{"compound": "the gas-phase dissociative electron attachment e⁻ + Hf(SiH3)(NMe2)3 → Hf(SiH3)(NMe2)2⁻ + NMe2", "method": "ωB97M-V//ωB97X-D3(BJ)", "remark": "not checked against measurements; a ground state's spin is unsure; spin-contaminated", "thermodynamic threshold energy at 0 K [eV]": 4.06}
{"compound": "gas-phase dissociative ionization e⁻ + MnCp(CO)(NCMe) → MnCp(NCMe)⁺ (rearranged) + CO + 2 e⁻", "system": "NCMe: acetonitrile", "method": "B2GP-PLYP-D3(BJ)//ωB97X-D3(BJ)", "remark": "not checked against measurements; a ground state's spin is unsure; spin-contaminated", "thermodynamic threshold energy at 0 K [eV]": 5.25}
{"compound": "gas-phase dissociative electron attachment e⁻ + Ti(OMe)3(OSiMe3) → Ti(OMe)3⁻ + OSiMe3", "method": "r²SCAN-D4//ωB97X-D3(BJ)", "remark": "not checked against measurements", "thermodynamic threshold energy at 0 K [eV]": 4.93}
{"compound": "the gas-phase dissociative electron attachment e⁻ + ScEt2(OH) → ScEt(OH) + C2H5⁻", "method": "ωB97M-V//ωB97X-D3(BJ)", "remark": "not checked against measurements", "thermodynamic threshold energy at 0 K [eV]": 3.08}
{"compound": "the gas-phase ion-pair formation e⁻ + Ti(OMe)3(OSiMe3) → Ti(OMe)3⁺ + OSiMe3⁻ + e⁻", "method": "r²SCAN-D4//ωB97X-D3(BJ)", "remark": "not checked against measurements", "thermodynamic threshold energy at 0 K [eV]": 8.51}
{"compound": "gas-phase dissociative ionization e⁻ + SiCl(OMe)3 → Si(OMe)3⁺ + Cl + 2 e⁻", "method": "CCSD(T)//ωB97X-D3(BJ)", "remark": "not checked against measurements", "thermodynamic threshold energy at 0 K [eV]": 11.21}
{"compound": "gas-phase dissociative ionization e⁻ + CoCp(CO)(CNMe) → CoCp(CNMe)⁺ + CO + 2 e⁻", "system": "CNMe: methyl isocyanide", "method": "ωB97M-V//ωB97X-D3(BJ)", "remark": "not checked against measurements; far from the other functionals; the double hybrid and the other functionals disagree", "thermodynamic threshold energy at 0 K [eV]": 7.08}
{"compound": "gas-phase reaction e + Mo(SiH3)F5 → Mo(SiH3)F4⁺ + F + 2e with rearrangement of the fragment ion", "method": "CCSD(T)//ωB97X-D3(BJ)", "remark": "not checked against measurements; a large triples correction", "thermodynamic threshold energy at 0 K [eV]": 10.99}